Calculated properties

Compound, Symmetry, Theory, Result
Ta2NbSn3Se6, P-62m, r2SCAN meta-GGA, density 7.497 g/cm³; nearest-neighbor distance averaged over all atoms 2.680 Å; unit-cell parameter a 5.966 Å; cell parameter along the c axis 9.231 Å; average bond length from Ta to its 6 closest atoms 2.587 Å; average bond length from Nb to its 6 closest atoms 2.599 Å
ZrSn2C3, "Imm2, No. 44", DFT (PBEsol), density 6.268 g/cm³; nearest-neighbor distance averaged over all atoms 2.184 Å; unit-cell parameter a 3.566 Å; unit-cell edge length b 10.76 Å; cell parameter along the c axis 5.034 Å; mean distance d_avg of the 4 nearest atoms from the Sn site 2.190 Å